Computed values

compound, symmetry, method, result
Y4BiTe3, Pm-3m, r2SCAN, ρ_calc 6.59 g/cc; energy above the lowest-energy combination of other phases 17 meV/atom; cohesive energy Ec 4.64 eV per atom; N(EF) 0.53 per eV per atom
tetragonal Ag2Zn2Se3, "I-4m2, no. 119", r2SCAN+rVV10, ρ_calc 6.31 g/cc; energy above the lowest-energy combination of other phases 98 meV/atom; cohesive energy Ec 2.97 eV per atom
Mg2Ni2H3, Cmmm, PBEsol, ρ_calc 4.60 g/cc; energy above the lowest-energy combination of other phases 79 meV/atom; N(EF) 0.20 per eV per atom
cubic Sr4Ta3VO12, "Im-3m, no. 229", r2SCAN, ρ_calc 7.32 g/cc; energy above the lowest-energy combination of other phases 33 meV/atom; cohesive energy Ec 6.68 eV per atom; N(EF) 0.12 per eV per atom
monoclinic dimercury sulfate, "P2/c, no. 13", r2SCAN+rVV10, ρ_calc 7.20 g/cc; energy above the lowest-energy combination of other phases -59 meV/atom; cohesive energy Ec 3.36 eV per atom
NbVO5, P4/n, r2SCAN+U, ρ_calc 4.03 g/cc; energy above the lowest-energy combination of other phases 7 meV/atom
NbW4Ge2Si8, I4/mmm, PBEsol, ρ_calc 9.59 g/cc; energy above the lowest-energy combination of other phases 38 meV/atom; N(EF) 0.17 per eV per atom
trigonal BaGaBi, "P3m1, no. 156", r2SCAN, ρ_calc 6.76 g/cc; energy above the lowest-energy combination of other phases 57 meV/atom; cohesive energy Ec 3.12 eV per atom
triclinic Sm7Ir3O18, "P-1, no. 2", r2SCAN, ρ_calc 8.17 g/cc; energy above the lowest-energy combination of other phases 69 meV/atom
orthorhombic Rb2PtSe2, "Immm, no. 71", r2SCAN+rVV10, ρ_calc 6.05 g/cc; energy above the lowest-energy combination of other phases -93 meV/atom; cohesive energy Ec 3.68 eV per atom
W3MoB4Se11S, P-3m1, r2SCAN+rVV10, ρ_calc 6.99 g/cc; energy above the lowest-energy combination of other phases 20 meV/atom; cohesive energy Ec 4.95 eV per atom
rhombohedral Ta2Si2P5, "R3m, no. 160", r2SCAN+rVV10, ρ_calc 5.76 g/cc; energy above the lowest-energy combination of other phases 59 meV/atom; cohesive energy Ec 5.40 eV per atom; N(EF) 0.36 per eV per atom